First-principles data

2-atom Au cluster on TiN(111) capped by 1 ML NH occupying the N sites of the following layer, energetically preferred flat adsorption geometry by r2SCAN+rVV10 (remark: an idealized termination) → closest Au···Au contact within the cluster 2.57 Å, shortest bond length to surface H 2.26 Å, Bader net charge on the supported cluster (positive = electron-deficient) -0.57 e, Hirshfeld-partitioned net spin moment on the supported cluster 0.6 Bohr magnetons, cluster–support adhesion energy, E_adh (gas-phase cluster fixed in the adsorbed geometry as reference, positive for binding) 1.38 eV